Computed values

Within DFT (r2SCAN), Cu2MgTiO4 (space group No. 12) is found to have a mass density of 4.83 g cm⁻³, an energy relative to competing phases of 26 meV/atom and a cohesive energy E_c of 5.39 eV atom⁻¹.

Within r2SCAN+rVV10, Sc3IrS6 (space group No. 43) is found to have a mass density of 4.34 g cm⁻³, an energy relative to competing phases of 79 meV/atom and a cohesive energy E_c of 5.58 eV atom⁻¹.

HgMnTeO6 (space group P312) was studied in DFT (r2SCAN), where its mass density equals 7.18 g cm⁻³, its energy relative to competing phases equals -36 meV/atom and its cohesive energy E_c equals 3.81 eV atom⁻¹.

Ni5Zn3Ga2 (space group No. 166) was studied in DFT (r2SCAN), where its mass density equals 8.93 g cm⁻³, its energy relative to competing phases equals 7 meV/atom, its cohesive energy E_c equals 3.65 eV atom⁻¹ and its DOS at the Fermi level equals 0.53 per eV per atom.

Within DFT (r2SCAN), KCr22S36 (space group No. 2) is found to have a mass density of 3.31 g cm⁻³, an energy relative to competing phases of 48 meV/atom, a cohesive energy E_c of 4.09 eV atom⁻¹ and a DOS at the Fermi level of 0.49 per eV per atom.

Within r2SCAN+rVV10, Li3Ba3Sm2ScO9 (space group No. 62) is found to have a mass density of 6.31 g cm⁻³ and an energy relative to competing phases of 37 meV/atom.

GaAl2As3 (space group Pbca) was studied in r2SCAN+rVV10, where its mass density equals 4.05 g cm⁻³, its energy relative to competing phases equals 92 meV/atom and its cohesive energy E_c equals 3.74 eV atom⁻¹.

Mg2NiIr2Si (space group No. 63) was studied in DFT (r2SCAN), where its mass density equals 9.93 g cm⁻³, its energy relative to competing phases equals -22 meV/atom, its cohesive energy E_c equals 5.08 eV atom⁻¹ and its DOS at the Fermi level equals 0.47 per eV per atom.

Within DFT (r2SCAN), CaBi2O4 (space group C2/c) is found to have a mass density of 7.01 g cm⁻³, an energy relative to competing phases of -13 meV/atom and a cohesive energy E_c of 4.45 eV atom⁻¹.

ordered In0.5Al0.5SiSe2S (space group No. 140) was studied in r2SCAN+rVV10, where its mass density equals 3.44 g cm⁻³, its energy relative to competing phases equals 78 meV/atom and its cohesive energy E_c equals 3.97 eV atom⁻¹.

MnAs2O4 (space group No. 135) was studied in r2SCAN+U, where its mass density equals 4.20 g cm⁻³ and its energy relative to competing phases equals 18 meV/atom.

AgCd2AlS4 (space group Pmn21) was studied in r2SCAN+rVV10, where its mass density equals 4.41 g cm⁻³, its energy relative to competing phases equals -2 meV/atom and its cohesive energy E_c equals 3.58 eV atom⁻¹.

Within DFT (r2SCAN), Fe6B5C (space group No. 38) is found to have a mass density of 6.86 g cm⁻³, a cohesive energy E_c of 5.64 eV atom⁻¹ and a DOS at the Fermi level of 0.49 per eV per atom.

Within DFT (PBEsol), MgNiIrIn (space group No. 216) is found to have a mass density of 10.77 g cm⁻³ and a DOS at the Fermi level of 0.52 per eV per atom.

Within r2SCAN+rVV10, PbMnF8 (space group No. 12) is found to have a mass density of 5.36 g cm⁻³, an energy relative to competing phases of 37 meV/atom and a cohesive energy E_c of 3.69 eV atom⁻¹.

Within DFT (r2SCAN), ZnSO4 (space group Pnma) is found to have a mass density of 3.92 g cm⁻³ and an energy relative to competing phases of -49 meV/atom. As measured, it has a density of 3.8 g/cm³.

Within DFT (r2SCAN), LuTiO3 (space group No. 148) is found to have a mass density of 7.48 g cm⁻³, an energy relative to competing phases of 101 meV/atom and a cohesive energy E_c of 6.93 eV atom⁻¹.

Within r2SCAN+rVV10, Sc2Te3 (space group R-3m) is found to have a mass density of 5.24 g cm⁻³ and a cohesive energy E_c of 4.57 eV atom⁻¹. Experiment gives Sc2Te3 (hexagonal) a density of 5.29 g/cm³ (298 K). Experiment gives Sc2Te3 (phase not stated) a cohesive energy of 4.38 eV per atom (heats of formation).

MnFe4Si3 (space group Cmcm) was studied in DFT (r2SCAN), where its mass density equals 6.46 g cm⁻³, its energy relative to competing phases equals -7 meV/atom, its cohesive energy E_c equals 4.78 eV atom⁻¹ and its DOS at the Fermi level equals 0.42 per eV per atom.

Sc6Hf2WC8 (space group No. 8) was studied in DFT (r2SCAN), where its mass density equals 6.66 g cm⁻³, its energy relative to competing phases equals 54 meV/atom, its cohesive energy E_c equals 6.90 eV atom⁻¹ and its DOS at the Fermi level equals 0.04 per eV per atom.

lithium hafnate (space group No. 15) was studied in DFT (r2SCAN), where its mass density equals 6.69 g cm⁻³, its energy relative to competing phases equals -23 meV/atom and its cohesive energy E_c equals 6.01 eV atom⁻¹. Experiment gives Li2HfO3 (Cc) a density of 6.54 g/cm³ (directly measured, not X-ray density).

Within DFT (r2SCAN), Os5As4S6 (space group No. 14) is found to have a mass density of 9.77 g cm⁻³, an energy relative to competing phases of 51 meV/atom and a cohesive energy E_c of 5.05 eV atom⁻¹.

MnAuSe2 (space group No. 194) was studied in DFT (r2SCAN), where its mass density equals 7.28 g cm⁻³, its energy relative to competing phases equals 53 meV/atom, its cohesive energy E_c equals 3.41 eV atom⁻¹ and its DOS at the Fermi level equals 0.33 per eV per atom.

Within DFT (r2SCAN), MgScBO4 (space group No. 62) is found to have a mass density of 3.55 g cm⁻³, an energy relative to competing phases of 16 meV/atom and a cohesive energy E_c of 6.52 eV atom⁻¹. As measured, it has a density of 3.325 g/cm³ (warwickite, X-ray diffraction).

KPaO3 (space group Pm-3m) was studied in DFT (r2SCAN), where its mass density equals 6.39 g cm⁻³ and its cohesive energy E_c equals 6.52 eV atom⁻¹.

Within DFT (r2SCAN), Zr(TeO3)2 (space group No. 14) is found to have a mass density of 4.73 g cm⁻³, an energy relative to competing phases of 23 meV/atom and a cohesive energy E_c of 4.98 eV atom⁻¹.

Within DFT (r2SCAN), CsSc4FeIrTe2 (space group No. 123) is found to have a mass density of 5.59 g cm⁻³, an energy relative to competing phases of 39 meV/atom, a cohesive energy E_c of 4.62 eV atom⁻¹ and a DOS at the Fermi level of 0.49 per eV per atom.

Ni5Co3O8 (space group No. 229) was studied in r2SCAN+U, where its mass density equals 6.64 g cm⁻³ and its energy relative to competing phases equals 6 meV/atom.

Within DFT (r2SCAN), Zn2Ti5N4 (space group R-3m) (no spin) is found to have a mass density of 5.71 g cm⁻³, a cohesive energy E_c of 5.60 eV atom⁻¹ and a DOS at the Fermi level of 0.512 per eV per atom.

lanthanum orthotellurate (space group No. 4) was studied in DFT (r2SCAN), where its mass density equals 5.97 g cm⁻³, its energy relative to competing phases equals 28 meV/atom and its cohesive energy E_c equals 5.73 eV atom⁻¹.

Sc5PdGe2 (space group No. 63) was studied in DFT (r2SCAN), where its mass density equals 4.90 g cm⁻³, its energy relative to competing phases equals 27 meV/atom, its cohesive energy E_c equals 4.83 eV atom⁻¹ and its DOS at the Fermi level equals 0.40 per eV per atom.

Sn3Se2S (space group No. 62) was studied in r2SCAN+rVV10, where its mass density equals 5.74 g cm⁻³, its energy relative to competing phases equals 4 meV/atom and its cohesive energy E_c equals 3.64 eV atom⁻¹.